Calculated properties

LuVF6 (lutetium vanadium fluoride) (Imma) was studied in r2SCAN+U, where its density equals 3.43 g/cm³ and its energy above competing phases equals 64 meV/atom.
CoS (P42/mnm) was studied in DFT (r2SCAN), where its density equals 4.08 g/cm³ and its cohesive energy equals 4.29 eV/atom. As measured, CoS (P63/mmc) has a density of 5.95 g/cm³ and a cohesive energy of 805 kJ/mol (heats of formation).